Computed values

Q: What does r2SCAN meta-GGA give for Rh_Ga in ordered Ga0.75Al0.25P (P-43m) (alloy with an ordered atomic arrangement) (remark: this charge state isn't settled)?
A: The nearest-neighbor Rh-P distance (charge state 0) is 2.29 Å, the rhodium displacement from the lattice site in the 0 charge state is 0.25 Å, the nearest-neighbor Rh-P distance (charge state -1) is 2.33 Å and the rhodium displacement from the lattice site in the -1 charge state is 0.01 Å.